Relaxed structures from a DFT study of Mo on Ge's site in Ge4Se3S (P-1)

They can include metastable forms and reference structures, such as a clean host or a free molecule. Learned potentials proposed many of the starting structures, and made any amorphous part.

A periodic cell (Ge31MoS8Se24, charge +2, atomic moments summing to 1.8 μB), relaxed in r2SCAN+rVV10 with forces of up to 0.16 eV/Å left:
64
Lattice="-11.7588 0.0165 -0.0215 3.5389 -2.9523 -10.8487 -3.7098 -11.5476 0.0072" pbc="T T T"
Ge -5.896 -13.395 -9.495
Ge -3.553 -10.492 -9.542
Ge -1.116 -7.713 -9.476
Ge -6.994 -7.598 -9.513
Ge -11.771 -13.404 -9.425
Ge -9.343 -10.566 -9.375
Ge 1.377 -4.833 -9.369
Ge -4.524 -4.734 -9.387
Se -6.043 -10.87 -9.215
Se -9.498 -8.022 -9.194
Se -3.633 -7.98 -9.234
Se -1.14 -5.186 -9.18
Se -7.052 -5.062 -9.17
Se -8.379 -13.761 -9.109
Se -2.454 -13.824 -9.047
Se -0.115 -10.937 -9.019
S -3.14 -10.846 -7.119
S -8.892 -10.847 -7.006
Se -6.562 -7.932 -7.004
S -9.993 -5.189 -7.034
S -4.049 -5.121 -7.029
Se -1.667 -2.213 -6.951
Se -0.697 -8.092 -6.923
Se -7.607 -2.235 -6.898
Ge -2.95 -13.172 -6.654
Ge -6.505 -10.464 -6.696
Ge -9.901 -7.613 -6.685
Ge -4.036 -7.53 -6.707
Ge -7.616 -4.836 -6.651
Ge -1.648 -4.786 -6.693
Ge -0.828 -10.579 -6.627
Ge -8.777 -13.227 -6.547
Mo -12.532 -12.829 -4.792
Ge -10.236 -9.656 -4.11
Ge -4.436 -9.682 -4.055
Ge -7.94 -6.888 -4.123
Ge -2.129 -6.864 -4.073
Ge -5.441 -3.953 -4.14
Ge 0.346 -3.962 -4.098
Ge -3.144 -1.137 -4.13
Se -10.168 -12.225 -3.991
S -8.997 -3.56 -3.963
Se -4.369 -12.249 -3.853
S -7.859 -9.296 -3.788
S -2.058 -9.265 -3.779
Se -11.362 -6.475 -3.817
Se -5.418 -6.49 -3.823
S -3.065 -3.547 -3.769
Se -9.405 -0.684 -2.218
Se -6.024 -3.538 -1.665
Se -10.783 -9.341 -1.622
Se -8.416 -6.368 -1.635
Se -2.522 -6.446 -1.552
Ge -8.557 -3.806 -1.552
Se -11.868 -3.551 -1.617
Se -3.594 -0.669 -1.633
Ge -13.277 -9.8 -1.503
Se -4.921 -9.345 -1.548
Ge -6.123 -1.027 -1.453
Ge -7.445 -9.686 -1.416
Ge -2.645 -3.898 -1.388
Ge -0.053 -1.035 -1.419
Ge -10.9 -6.797 -1.32
Ge -5.022 -6.811 -1.316

A periodic cell (Ge71MoS18Se54, atomic moments summing to 1.7 μB), relaxed in r2SCAN+rVV10:
144
Lattice="7.2487 8.5952 -10.8559 7.1351 8.7137 10.8612 10.3895 -8.62 10.8881" pbc="T T T"
S 5.517 6.319 -7.048
Se 7.937 9.206 -6.986
Ge 7.903 6.615 -6.686
Ge 10.049 7.57 -4.152
Ge 7.55 4.612 -4.137
Se 9.05 10.798 -4.027
Se 4.188 4.989 -3.894
Se 10.082 5.016 -3.865
S 12.429 7.962 -3.808
Se 7.092 5.122 -1.673
Se 9.474 7.952 -1.698
Se 11.843 10.848 -1.671
Se 10.586 2.149 -1.635
Se 4.702 2.164 -1.635
Se 12.993 5.06 -1.63
Ge 6.937 7.694 -1.615
Ge 9.308 10.484 -1.494
Ge 11.739 13.387 -1.473
Ge 2.176 1.837 -1.443
Ge 8.055 1.838 -1.424
Ge 13.914 1.825 -1.421
Ge 4.596 4.715 -1.393
Ge 10.479 4.684 -1.363
Ge 12.859 7.607 -1.439
Ge 6.058 1.047 1.338
Ge 10.84 6.825 1.328
Ge 15.647 12.577 1.332
Ge 12.003 1.038 1.409
Ge 17.793 1.044 1.391
Ge 8.476 3.909 1.402
Ge 14.303 3.951 1.373
Ge 16.748 6.732 1.418
Ge 13.278 9.684 1.398
Se 9.489 0.66 1.645
Se 5.948 3.583 1.616
Se 11.803 3.578 1.626
Se 8.329 6.455 1.587
Se 14.21 6.478 1.617
Se 10.75 9.361 1.598
Se 13.13 12.228 1.605
Se 3.554 0.666 1.656
Se 16.662 9.274 1.654
Se 15.568 15.108 1.667
Se 15.351 0.685 1.852
Se 17.694 3.509 1.874
S 4.162 -2.254 3.79
S 10.035 -2.241 3.8
Se 6.489 0.695 3.834
S 8.905 3.55 3.779
S 3.096 3.551 3.808
S 14.644 3.654 3.783
Se 5.377 6.505 3.807
Se 11.237 6.494 3.835
S 7.833 9.327 3.755
S 13.714 9.332 3.775
Se 10.151 12.243 3.809
Se 16.062 12.214 3.83
Se 12.434 0.71 3.927
Se 17.131 6.356 3.935
Ge 6.55 -1.866 4.113
Ge 9.01 1.127 4.126
Ge 11.283 3.943 4.121
Ge 5.478 3.958 4.111
Ge 7.903 6.905 4.078
Ge 13.762 6.913 4.11
Ge 10.217 9.695 4.088
Ge 16.105 9.664 4.13
Ge 12.682 12.602 4.102
Ge 12.426 -1.86 4.152
Ge 3.237 1.138 4.174
Ge 19.661 6.844 4.151
Ge 14.967 1.325 4.297
Ge 16.968 3.753 4.312
Mo 17.094 1.584 5.961
Ge 14.602 -1.075 6.616
Ge 6.191 -3.996 6.736
Ge 8.656 -1.026 6.729
Ge 5.111 1.795 6.712
Ge 10.908 1.802 6.713
Ge 19.382 4.71 6.653
Ge 7.555 4.762 6.733
Ge 13.344 4.833 6.736
Ge 9.89 7.565 6.739
Ge 15.729 7.645 6.736
Ge 12.36 10.536 6.736
Ge 18.249 10.516 6.738
Ge 12.058 -4.01 6.754
S 16.958 -0.701 6.87
Se 13.397 2.264 6.949
Se 8.714 -3.584 7.003
S 11.034 -0.636 7.04
Se 7.625 2.209 7.008
S 15.738 5.237 6.993
S 21.752 5.151 7.048
Se 12.419 7.983 7.01
Se 18.285 7.973 7.005
S 9.943 5.139 7.056
S 14.746 10.907 7.069
S 20.639 10.892 7.07
Se 16.456 2.205 8.52
Se 14.056 -0.677 9.112
Se 18.8 5.06 9.136
Se 11.627 -3.542 9.247
Se 8.14 -0.681 9.218
Se 10.537 2.23 9.224
Se 7.03 5.111 9.222
Se 12.898 5.113 9.236
Se 9.458 8.004 9.235
Se 15.326 8.011 9.241
Se 9.203 -6.442 9.273
Ge 14.082 1.864 9.349
Ge 16.278 4.623 9.259
Se 21.209 7.995 9.258
Ge 11.528 -0.981 9.393
Ge 10.375 4.772 9.428
Ge 9.112 -3.893 9.504
Ge 8.037 1.856 9.51
Ge 6.943 7.646 9.493
Ge 12.812 7.647 9.517
Ge 18.688 7.587 9.493
Ge 15.348 -1.805 12.185
Ge 14.291 3.968 12.195
Ge 20.158 3.983 12.19
Ge 11.935 1.033 12.292
Ge 17.801 1.054 12.269
Ge 10.847 6.838 12.297
Ge 16.741 6.832 12.292
Ge 12.971 -4.736 12.352
Se 15.268 0.738 12.444
Se 17.642 3.602 12.435
Ge 22.612 6.851 12.357
Se 12.834 -2.193 12.505
Se 11.772 3.585 12.473
Se 14.207 6.515 12.487
Se 20.088 6.525 12.516
S 12.363 0.684 14.66
Se 14.687 3.632 14.706
Ge 17.219 4.041 14.944
Ge 14.753 1.075 14.951
Ge 11.348 4.028 14.962
Ge 14.408 -1.027 17.617
Ge 16.87 1.918 17.637
Se 16.935 -0.633 17.881
S 19.256 2.281 17.939

A periodic cell (Ge71MoS18Se54, charge -2), relaxed in r2SCAN+rVV10:
144
Lattice="7.2487 8.5952 -10.8559 7.1351 8.7137 10.8612 10.3895 -8.62 10.8881" pbc="T T T"
S 5.534 6.33 -7.031
Se 7.984 9.183 -6.878
Ge 7.94 6.604 -6.67
Ge 12.304 10.432 -4.151
Ge 7.533 4.656 -4.143
Ge 10 7.626 -4.119
S 6.612 7.877 -4.047
Se 9.083 10.814 -4.044
Se 10.059 5.061 -3.859
S 12.389 8.006 -3.799
Se 7.074 5.154 -1.667
Se 9.436 8.001 -1.669
Se 11.811 10.891 -1.66
Se 4.692 2.188 -1.619
Se 10.574 2.182 -1.628
Se 12.972 5.098 -1.632
Ge 6.892 7.73 -1.637
Ge 9.27 10.547 -1.504
Ge 11.724 13.423 -1.464
Ge 2.158 1.871 -1.418
Ge 8.036 1.884 -1.414
Ge 13.909 1.854 -1.402
Ge 4.583 4.744 -1.39
Ge 10.459 4.716 -1.362
Ge 12.83 7.645 -1.435
Ge 15.659 12.579 1.348
Ge 6.075 1.053 1.353
Ge 8.486 3.913 1.425
Ge 14.342 3.932 1.419
Ge 10.849 6.833 1.354
Ge 13.29 9.693 1.416
Ge 12.025 1.025 1.462
Ge 17.834 1.029 1.485
Ge 16.776 6.734 1.463
Se 9.49 0.672 1.629
Se 5.957 3.593 1.63
Se 11.819 3.578 1.626
Se 8.335 6.463 1.607
Se 14.227 6.478 1.615
Se 16.663 9.296 1.626
Se 10.756 9.373 1.618
Se 13.138 12.236 1.624
Se 3.57 0.679 1.669
Se 15.571 15.11 1.677
Se 15.397 0.708 1.938
Se 17.696 3.479 1.956
S 7.833 9.34 3.75
S 4.153 -2.23 3.798
S 10.005 -2.23 3.803
Se 6.528 0.707 3.838
S 8.929 3.546 3.791
S 3.103 3.555 3.824
S 14.622 3.689 3.804
Se 5.376 6.516 3.816
Se 11.255 6.491 3.849
S 13.743 9.322 3.78
Se 16.078 12.195 3.835
Se 10.155 12.259 3.82
Se 12.398 0.724 3.948
Se 17.126 6.414 3.948
Ge 6.549 -1.845 4.117
Ge 9.06 1.116 4.114
Ge 11.314 3.932 4.114
Ge 5.466 3.961 4.12
Ge 7.896 6.918 4.09
Ge 13.792 6.897 4.1
Ge 16.147 9.632 4.105
Ge 10.216 9.715 4.101
Ge 12.694 12.634 4.116
Ge 12.4 -1.791 4.169
Ge 3.266 1.125 4.186
Ge 19.601 6.88 4.16
Ge 15.122 1.416 4.459
Ge 16.92 3.593 4.478
Mo 17.12 1.582 5.944
Ge 14.646 -1.02 6.581
Ge 19.359 4.713 6.638
Ge 6.181 -3.967 6.738
Ge 8.636 -0.992 6.739
Ge 18.234 10.549 6.749
Ge 12.058 -3.982 6.76
Ge 10.859 1.85 6.753
Ge 7.539 4.788 6.75
Ge 13.324 4.863 6.759
Ge 9.88 7.59 6.759
Ge 21.646 7.591 6.769
Ge 15.707 7.669 6.755
Ge 12.353 10.57 6.751
Se 8.699 -3.55 7.018
Se 14.567 -3.612 6.999
Se 7.588 2.242 7.019
Se 13.326 2.304 6.993
S 15.712 5.28 7.027
Se 12.405 8.01 7.03
Se 18.27 8.006 7.025
S 11.007 -0.598 7.057
S 9.932 5.165 7.078
S 21.744 5.183 7.058
S 14.734 10.936 7.08
S 20.625 10.924 7.082
Se 16.452 2.198 8.453
Se 14.058 -0.644 9.094
Se 18.787 5.078 9.133
Se 8.107 -0.646 9.223
Se 7.019 5.138 9.238
Se 9.199 -6.424 9.269
Se 11.619 -3.513 9.256
Se 10.489 2.268 9.259
Ge 16.268 4.598 9.26
Se 12.874 5.143 9.259
Se 9.443 8.037 9.254
Se 21.202 8.024 9.272
Se 15.31 8.057 9.258
Ge 11.537 -0.947 9.4
Ge 14.096 1.893 9.352
Ge 9.106 -3.875 9.527
Ge 7.987 1.896 9.52
Ge 10.35 4.808 9.451
Ge 18.68 7.604 9.509
Ge 6.925 7.678 9.517
Ge 12.797 7.677 9.535
Ge 15.331 -1.796 12.196
Ge 14.289 3.986 12.195
Ge 20.168 4.011 12.202
Ge 11.934 1.06 12.285
Ge 17.804 1.068 12.261
Ge 16.734 6.847 12.296
Ge 10.846 6.855 12.304
Ge 12.926 -4.734 12.378
Se 15.267 0.755 12.443
Se 17.646 3.617 12.437
Ge 22.621 6.913 12.385
Se 12.822 -2.176 12.518
Se 11.771 3.613 12.477
Se 14.197 6.53 12.49
Se 20.088 6.55 12.536
S 12.356 0.734 14.656
Se 14.69 3.646 14.708
Ge 14.743 1.088 14.948
Ge 17.22 4.062 14.946
Ge 11.345 4.045 14.967
Ge 16.858 1.95 17.636
Se 16.927 -0.598 17.893
S 19.242 2.305 17.952

A periodic cell (Ge71MoS18Se54, charge -1, atomic moments summing to 0.9 μB), relaxed in r2SCAN+rVV10:
144
Lattice="7.2487 8.5952 -10.8559 7.1351 8.7137 10.8612 10.3895 -8.62 10.8881" pbc="T T T"
S 5.531 6.329 -7.046
Se 7.984 9.19 -6.949
Ge 7.926 6.613 -6.682
Ge 7.54 4.631 -4.134
Ge 10.022 7.605 -4.134
Se 9.071 10.814 -4.039
Se 10.069 5.044 -3.86
S 12.408 7.988 -3.802
Se 7.085 5.139 -1.669
Se 9.447 7.979 -1.686
Se 11.828 10.876 -1.662
Se 4.696 2.179 -1.628
Se 10.579 2.165 -1.63
Se 12.985 5.085 -1.632
Ge 6.908 7.719 -1.642
Ge 9.283 10.517 -1.508
Ge 11.735 13.412 -1.462
Ge 13.913 1.844 -1.413
Ge 2.163 1.861 -1.434
Ge 8.047 1.86 -1.414
Ge 4.592 4.731 -1.389
Ge 10.472 4.7 -1.364
Ge 12.84 7.632 -1.436
Ge 6.076 1.053 1.348
Ge 10.844 6.834 1.343
Ge 15.654 12.577 1.338
Ge 12.028 1.032 1.45
Ge 17.811 1.034 1.419
Ge 8.483 3.916 1.414
Ge 14.315 3.953 1.369
Ge 16.763 6.729 1.45
Ge 13.281 9.693 1.406
Se 9.502 0.667 1.646
Se 5.956 3.593 1.621
Se 11.81 3.581 1.623
Se 8.332 6.463 1.599
Se 14.217 6.487 1.614
Se 10.75 9.371 1.608
Se 13.135 12.236 1.612
Se 3.575 0.672 1.664
Se 16.667 9.282 1.652
Se 15.576 15.106 1.671
Se 15.383 0.706 1.895
Se 17.695 3.485 1.908
S 4.158 -2.236 3.796
S 10.027 -2.227 3.807
Se 6.513 0.706 3.84
S 3.102 3.555 3.811
S 8.923 3.553 3.787
S 14.621 3.69 3.772
Se 5.376 6.513 3.81
Se 11.248 6.497 3.843
S 7.834 9.337 3.755
S 13.726 9.333 3.779
Se 16.068 12.212 3.835
Se 10.158 12.259 3.816
Se 12.442 0.727 3.948
Se 17.134 6.364 3.952
Ge 6.551 -1.85 4.119
Ge 9.039 1.128 4.127
Ge 11.304 3.941 4.116
Ge 5.474 3.962 4.112
Ge 7.898 6.915 4.087
Ge 13.778 6.91 4.106
Ge 10.218 9.71 4.095
Ge 16.121 9.657 4.127
Ge 12.692 12.624 4.106
Ge 12.425 -1.813 4.169
Ge 3.261 1.134 4.181
Ge 19.637 6.853 4.157
Ge 15.07 1.423 4.396
Ge 16.912 3.666 4.388
Mo 17.118 1.584 5.899
Ge 14.609 -1.051 6.618
Ge 6.184 -3.979 6.735
Ge 8.645 -1.003 6.738
Ge 5.083 1.822 6.72
Ge 10.874 1.834 6.747
Ge 19.375 4.721 6.659
Ge 7.551 4.779 6.747
Ge 13.342 4.84 6.747
Ge 12.362 10.549 6.747
Ge 18.246 10.536 6.747
Ge 12.056 -3.99 6.754
S 16.966 -0.71 6.845
Ge 9.884 7.582 6.75
Ge 15.721 7.657 6.75
Se 8.703 -3.561 7.012
Se 14.571 -3.619 6.999
Se 7.605 2.229 7.021
Se 13.354 2.276 6.974
S 15.735 5.258 7.009
Se 12.412 7.992 7.019
Se 18.279 7.993 7.018
S 11.018 -0.608 7.054
S 9.942 5.158 7.07
S 21.751 5.165 7.058
S 14.747 10.921 7.077
S 20.637 10.911 7.074
Se 16.467 2.196 8.471
Se 14.05 -0.658 9.116
Se 18.798 5.073 9.145
Se 8.118 -0.659 9.223
Se 7.028 5.129 9.233
Se 12.891 5.129 9.246
Se 9.453 8.027 9.245
Se 9.2 -6.43 9.257
Se 11.625 -3.523 9.25
Ge 14.1 1.884 9.347
Se 10.512 2.252 9.256
Ge 16.277 4.601 9.256
Se 15.326 8.035 9.255
Se 21.211 8.013 9.267
Ge 11.523 -0.961 9.403
Ge 10.367 4.793 9.441
Ge 9.112 -3.883 9.514
Ge 8.01 1.88 9.521
Ge 18.688 7.602 9.504
Ge 6.936 7.67 9.506
Ge 12.812 7.663 9.524
Ge 15.339 -1.795 12.191
Ge 14.295 3.98 12.199
Ge 20.164 4.006 12.199
Ge 11.938 1.046 12.296
Ge 17.803 1.066 12.269
Ge 10.856 6.846 12.3
Ge 16.745 6.841 12.301
Ge 12.945 -4.736 12.36
Se 15.269 0.752 12.448
Se 17.645 3.613 12.44
Ge 22.618 6.898 12.364
Se 12.829 -2.186 12.511
Se 11.775 3.599 12.483
Se 14.207 6.526 12.493
Se 20.091 6.546 12.531
S 12.36 0.705 14.664
Se 14.69 3.643 14.71
Ge 17.222 4.059 14.949
Ge 14.749 1.083 14.955
Ge 11.347 4.044 14.969
Ge 14.404 -1.017 17.624
Ge 16.869 1.939 17.626
Se 16.93 -0.611 17.887
S 19.254 2.3 17.94

A periodic cell (Ge71MoS18Se54, charge +1, atomic moments summing to 2.5 μB), relaxed in r2SCAN+rVV10:
144
Lattice="7.2487 8.5952 -10.8559 7.1351 8.7137 10.8612 10.3895 -8.62 10.8881" pbc="T T T"
S 5.497 6.329 -7.06
Se 7.902 9.23 -6.962
Ge 7.878 6.627 -6.69
Ge 10.046 7.569 -4.162
Ge 7.548 4.609 -4.139
Se 10.077 5.023 -3.866
S 12.423 7.963 -3.812
Se 7.092 5.129 -1.673
Se 9.46 7.965 -1.702
Se 11.832 10.852 -1.679
Se 4.693 2.178 -1.639
Se 10.584 2.154 -1.634
Se 12.989 5.064 -1.632
Ge 6.933 7.695 -1.588
Ge 9.305 10.492 -1.479
Ge 11.731 13.39 -1.466
Ge 2.168 1.843 -1.446
Ge 8.054 1.839 -1.419
Ge 13.913 1.837 -1.433
Ge 4.595 4.724 -1.384
Ge 10.475 4.69 -1.362
Ge 12.853 7.61 -1.439
Ge 6.044 1.058 1.338
Ge 14.287 3.958 1.33
Ge 10.832 6.832 1.325
Ge 15.635 12.587 1.333
Ge 11.983 1.049 1.38
Ge 17.785 1.042 1.404
Ge 8.464 3.918 1.401
Ge 16.732 6.746 1.39
Ge 13.267 9.688 1.396
Se 5.937 3.594 1.618
Se 11.794 3.583 1.629
Se 8.323 6.461 1.591
Se 14.203 6.478 1.62
Se 10.741 9.367 1.598
Se 13.118 12.232 1.605
Se 3.54 0.678 1.664
Se 9.485 0.663 1.659
Se 16.659 9.275 1.672
Se 15.555 15.12 1.669
Se 15.327 0.671 1.794
Se 17.703 3.527 1.815
S 14.678 3.625 3.748
S 4.149 -2.245 3.797
S 10.038 -2.242 3.803
Se 6.472 0.706 3.838
S 3.08 3.567 3.803
S 8.898 3.564 3.781
Se 11.225 6.499 3.834
S 7.827 9.332 3.754
S 13.696 9.337 3.778
Se 10.144 12.249 3.811
Se 16.049 12.229 3.836
Se 12.425 0.701 3.924
Se 17.135 6.365 3.935
Ge 6.536 -1.858 4.12
Ge 12.425 -1.901 4.146
Ge 8.983 1.144 4.137
Ge 5.467 3.971 4.114
Ge 11.27 3.954 4.129
Ge 7.896 6.913 4.083
Ge 13.743 6.921 4.117
Ge 10.209 9.699 4.09
Ge 16.079 9.687 4.146
Ge 12.672 12.611 4.102
Ge 3.215 1.161 4.178
Ge 14.862 1.282 4.203
Ge 16.997 3.865 4.221
Mo 17.078 1.585 6.039
Ge 6.184 -3.985 6.728
Ge 14.52 -1.075 6.665
Ge 8.653 -1.022 6.727
Ge 5.115 1.794 6.704
Ge 10.907 1.809 6.722
Ge 7.556 4.766 6.73
Ge 13.354 4.83 6.738
Ge 19.358 4.788 6.69
Ge 9.883 7.573 6.739
Ge 15.723 7.646 6.745
Ge 12.358 10.535 6.734
Ge 18.247 10.526 6.734
Ge 12.043 -4.002 6.755
S 16.929 -0.7 6.878
Se 19.419 2.207 6.862
Se 13.409 2.256 6.943
Se 8.708 -3.579 7.001
Se 14.572 -3.608 6.996
S 11.032 -0.628 7.043
Se 7.622 2.211 7.009
S 15.751 5.229 6.991
S 21.725 5.158 7.05
Se 12.414 7.985 7.007
Se 18.276 7.979 7.007
S 9.942 5.146 7.055
S 14.744 10.908 7.071
S 20.635 10.902 7.062
Se 16.453 2.206 8.572
Se 14.037 -0.67 9.144
Se 11.617 -3.539 9.246
Se 8.136 -0.676 9.22
Se 10.539 2.233 9.228
Se 7.019 5.117 9.217
Se 12.897 5.115 9.233
Se 18.79 5.074 9.164
Se 9.456 8.01 9.235
Se 15.327 8.011 9.245
Se 9.199 -6.435 9.265
Ge 16.27 4.644 9.271
Se 21.207 8.007 9.255
Ge 11.501 -0.981 9.399
Ge 14.058 1.871 9.358
Ge 10.373 4.776 9.427
Ge 9.103 -3.891 9.499
Ge 8.036 1.86 9.513
Ge 18.688 7.613 9.497
Ge 6.941 7.651 9.492
Ge 12.81 7.65 9.514
Ge 15.355 -1.791 12.19
Ge 14.281 3.978 12.197
Ge 20.144 3.976 12.194
Ge 12.995 -4.724 12.339
Ge 11.931 1.04 12.294
Ge 17.793 1.059 12.271
Ge 10.838 6.848 12.303
Ge 16.733 6.834 12.295
Ge 22.601 6.825 12.337
Se 15.263 0.749 12.449
Se 17.63 3.603 12.437
Se 12.841 -2.181 12.498
Se 11.762 3.59 12.477
Se 14.199 6.523 12.494
Se 20.077 6.518 12.509
Se 15.758 -2.104 14.699
S 12.363 0.68 14.663
Se 14.677 3.644 14.707
Ge 17.208 4.036 14.948
Ge 12.451 -1.744 14.996
Ge 14.753 1.089 14.957
Ge 11.339 4.037 14.963
Ge 14.402 -1.01 17.616
Ge 16.867 1.921 17.631
Se 16.928 -0.631 17.882
S 19.254 2.292 17.937

A periodic cell (Ge31MoS8Se24, charge +2, net moment 2 μB), relaxed in HSE06:
64
Lattice="-11.7588 0.0165 -0.0215 3.5389 -2.9523 -10.8487 -3.7098 -11.5476 0.0072" pbc="T T T"
Ge -3.577 -10.484 -9.596
Ge -5.937 -13.384 -9.456
Ge -1.103 -7.726 -9.483
Ge -6.981 -7.578 -9.504
Ge -11.707 -13.403 -9.362
Ge -9.336 -10.56 -9.365
Ge 1.4 -4.876 -9.369
Ge -4.502 -4.723 -9.329
Se -6.062 -10.87 -9.197
Se -9.48 -8.015 -9.196
Se -3.623 -7.983 -9.227
Se -1.115 -5.193 -9.186
Se -2.404 -13.844 -9.079
Se -7.027 -5.041 -9.125
Se -0.109 -10.931 -9.006
Se -8.374 -13.766 -8.945
S -3.144 -10.845 -7.175
S -8.908 -10.805 -6.988
Se -6.555 -7.926 -7.004
S -9.995 -5.206 -7.038
S -3.999 -5.159 -7.009
Se -0.697 -8.07 -6.935
Se -1.576 -2.242 -6.921
Ge -2.905 -13.141 -6.776
Se -7.705 -2.192 -6.782
Ge -6.514 -10.447 -6.685
Ge -9.9 -7.626 -6.692
Ge -4.018 -7.562 -6.702
Ge -1.596 -4.846 -6.697
Ge -0.844 -10.544 -6.64
Ge -7.647 -4.819 -6.617
Ge -8.875 -13.143 -6.4
Mo -12.834 -12.796 -4.687
Ge -2.888 -1.313 -4.359
Ge -7.922 -6.933 -4.16
Ge -5.387 -4.03 -4.195
Se -10.351 -12.235 -4.05
Ge -4.292 -9.722 -4.094
Ge -10.283 -9.644 -4.141
Ge -2.072 -6.864 -4.076
Ge 0.32 -4.012 -4.096
Se -3.882 -12.306 -3.961
S -9.057 -3.533 -3.951
Se -5.395 -6.557 -3.859
S -7.895 -9.33 -3.839
S -1.972 -9.258 -3.772
Se -11.314 -6.503 -3.82
S -2.998 -3.65 -3.823
Se -9.266 -0.723 -2.124
Se -3.504 -0.729 -1.876
Se -8.392 -6.395 -1.679
Se -5.982 -3.582 -1.745
Se -10.757 -9.357 -1.64
Se -4.885 -9.416 -1.627
Se -2.502 -6.461 -1.582
Se -11.83 -3.585 -1.627
Ge -13.236 -9.799 -1.497
Ge -7.405 -9.773 -1.506
Ge -8.52 -3.846 -1.545
Ge -6.033 -1.076 -1.536
Ge -5 -6.867 -1.359
Ge -2.616 -3.903 -1.409
Ge 0.054 -1.082 -1.414
Ge -10.872 -6.814 -1.327

A periodic cell (Ge31MoS8Se24, charge +1, net moment 3 μB), relaxed in HSE06:
64
Lattice="-11.7588 0.0165 -0.0215 3.5389 -2.9523 -10.8487 -3.7098 -11.5476 0.0072" pbc="T T T"
Ge -11.777 -13.41 -9.487
Ge -5.849 -13.413 -9.468
Ge -3.526 -10.503 -9.519
Ge -6.96 -7.622 -9.533
Ge -9.331 -10.585 -9.396
Ge -1.075 -7.734 -9.446
Ge -4.472 -4.777 -9.373
Ge 1.397 -4.844 -9.366
Se -6.017 -10.89 -9.2
Se -9.462 -8.045 -9.214
Se -3.595 -7.993 -9.197
Se -7.002 -5.09 -9.189
Se -8.333 -13.797 -9.118
Se -1.109 -5.206 -9.136
Se -2.459 -13.834 -9.035
Se -0.108 -10.944 -9.021
S -3.124 -10.86 -7.111
S -8.872 -10.882 -7.039
Se -6.548 -7.951 -7.025
S -9.931 -5.232 -7.045
S -4.025 -5.136 -7.023
Se -7.571 -2.278 -6.955
Se -0.655 -8.133 -6.905
Se -1.64 -2.214 -6.933
Ge -2.93 -13.184 -6.657
Ge -6.497 -10.482 -6.698
Ge -9.854 -7.649 -6.702
Ge -4.023 -7.543 -6.689
Ge -7.557 -4.872 -6.68
Ge -1.635 -4.787 -6.663
Ge -8.752 -13.273 -6.605
Ge -0.81 -10.61 -6.637
Mo -8.778 -1.323 -4.83
Ge -11.315 -3.984 -4.18
Ge -10.218 -9.7 -4.147
Ge -7.908 -6.916 -4.133
Ge -2.087 -6.866 -4.093
Ge -5.418 -3.949 -4.114
Ge -3.166 -1.116 -4.093
Se -10.143 -12.268 -3.995
Ge -4.454 -9.664 -4.044
S -8.911 -3.601 -3.982
Se -4.387 -12.22 -3.855
S -7.851 -9.318 -3.786
S -2.064 -9.256 -3.804
Se -11.303 -6.503 -3.847
Se -5.392 -6.496 -3.824
S -3.055 -3.531 -3.756
Se -9.392 -0.709 -2.309
Se -10.778 -9.376 -1.679
Se -8.384 -6.398 -1.662
Se -11.809 -3.572 -1.702
Se -5.993 -3.556 -1.661
Ge -13.281 -9.84 -1.565
Se -4.928 -9.335 -1.557
Se -2.494 -6.436 -1.598
Ge -8.522 -3.836 -1.566
Se -3.626 -0.654 -1.628
Ge -0.004 -1.058 -1.465
Ge -7.458 -9.669 -1.415
Ge -10.872 -6.832 -1.358
Ge -2.582 -3.894 -1.402
Ge -6.151 -1.034 -1.45
Ge -5.001 -6.796 -1.326

A periodic cell (Ge31MoS8Se24, net moment 2 μB), relaxed in HSE06:
64
Lattice="-11.7588 0.0165 -0.0215 3.5389 -2.9523 -10.8487 -3.7098 -11.5476 0.0072" pbc="T T T"
Ge -11.776 -13.404 -9.486
Ge -3.52 -10.505 -9.483
Ge -6.968 -7.632 -9.527
Ge -5.827 -13.429 -9.434
Ge -9.358 -10.586 -9.377
Ge -1.063 -7.723 -9.423
Ge -4.477 -4.787 -9.374
Ge 1.39 -4.804 -9.346
Se -6.019 -10.898 -9.212
Se -9.471 -8.047 -9.199
Se -3.592 -7.984 -9.208
Se -7.011 -5.101 -9.182
Se -8.325 -13.803 -9.132
Se -1.115 -5.186 -9.136
Se -2.449 -13.807 -8.978
Se -0.123 -10.953 -8.968
S -3.163 -10.826 -7.081
S -8.855 -10.9 -7.031
Se -6.542 -7.965 -7.025
S -9.935 -5.223 -7.031
S -4.03 -5.136 -7.024
Se -7.541 -2.288 -6.973
Se -0.673 -8.145 -6.898
Se -1.638 -2.199 -6.916
Ge -6.476 -10.5 -6.713
Ge -9.898 -7.646 -6.683
Ge -4.014 -7.544 -6.705
Ge -7.558 -4.867 -6.667
Ge -1.638 -4.759 -6.66
Ge -8.72 -13.296 -6.62
Ge -2.853 -13.146 -6.562
Ge -0.845 -10.691 -6.557
Mo -12.497 -12.857 -4.911
Ge -10.205 -9.774 -4.179
Ge -11.236 -3.973 -4.235
Ge -7.914 -6.923 -4.127
Ge -2.077 -6.86 -4.108
Ge -5.436 -3.933 -4.104
Ge -3.185 -1.108 -4.101
Se -10.145 -12.291 -3.991
Ge -4.472 -9.653 -4.049
S -8.894 -3.591 -3.992
Se -4.411 -12.2 -3.853
Se -11.298 -6.515 -3.864
S -7.837 -9.322 -3.786
S -2.085 -9.245 -3.806
Se -5.398 -6.485 -3.821
S -3.069 -3.525 -3.761
Se -9.401 -0.7 -2.362
Se -10.778 -9.399 -1.706
Se -8.4 -6.399 -1.667
Se -11.793 -3.568 -1.74
Se -5.987 -3.567 -1.655
Ge -13.284 -9.856 -1.576
Se -4.928 -9.329 -1.553
Se -2.501 -6.421 -1.609
Ge -8.527 -3.828 -1.595
Se -3.633 -0.645 -1.631
Ge 0.01 -1.055 -1.479
Ge -6.159 -1.036 -1.467
Ge -7.461 -9.662 -1.419
Ge -10.887 -6.86 -1.384
Ge -2.561 -3.878 -1.416
Ge -5.005 -6.789 -1.326
